First-principles data

Compound & System & Theory & Remark & Shortest bond length Hf-O [Å] & Longest bond length Hf-O [Å] & Bond length Hf-H [Å] \\
\hline
clean (001)-oriented monoclinic HfO2 surface & surface Hf atom (bonded to 6 O and H; 1.0 Å below the adsorbate-free surface's top heavy atom) beside reacted Si2H6 (split into H5Si2 (on Hf and O) and H (on Hf)), at a coverage of 0.95/nm² & r2SCAN+rVV10 & the surface is metastable, as it has a lower form; other products may be lower & 2.01 & 2.65 & 2.13 \\